Task: estimate the PET-OMat-S (machine-learned potential) result for Ge3P4 [P-43m].
Answer: incompressibility 50 GPa

Task: estimate the PET-OMAD-S (machine-learned potential) result for Rh6PdCu [C2/m] (C2/m ordering, 83% unlike pairs).
Answer: energy difference ΔE with respect to the C2/m arrangement having 50% dissimilar-atom pairs -1.326 meV atom⁻¹

Task: estimate the CHGNet 0.3.0 (machine-learned potential) result for rutile MgF2 ((110) biaxial strain, ε∥ = +3%, ε⊥ = 0).
Answer: strain energy 12.32 meV atom⁻¹ and average of the two in-plane principal stresses (tension taken as positive) 5.466 GPa

Task: estimate the r²SCAN result for Hf4Fe3Pt [Pmmm] (spins alternating (100) planes).
Answer: total magnetic moment per atom 0.00 μB/atom

Q: What does PBEsol give for PtIn2GeO6 [R3] (uniaxial [0001] strain of +2.4%)?
A: The strain energy is 2.022 meV atom⁻¹ and the axial stress under uniaxial loading (tensile positive) is 2.444 GPa.

Q: What does PBEsol give for SrCd2YTe4 [P2/m]?
A: The softest optical mode frequency at q = 0 (negative if unstable) is 19.68 cm⁻¹.

Task: estimate the r2SCAN+rVV10 result for Ga5N4Sb [R3m] (+1% biaxial strain in the (0001) plane).
Answer: density of states within about 0.2 eV of the Fermi energy 0.123 states/eV per atom, strain energy 2.836 meV atom⁻¹ and average of the two in-plane principal stresses (tension taken as positive) 3.232 GPa

Q: What does PET-MAD-S 1.6 (machine-learned potential) give for Ag2AlInS2Te2 [C2]?
A: The modulus of rigidity (Hill average) is 9.68 GPa, the Hill Young's modulus EH is 27.18 GPa, the polycrystalline Poisson's ratio ν (Hill average) is 0.404, the longitudinal sound velocity vl (polycrystalline) is 3.405 km s⁻¹, the S-wave velocity of the polycrystalline material is 1.369 km s⁻¹ and the θD^el is 153.5 K.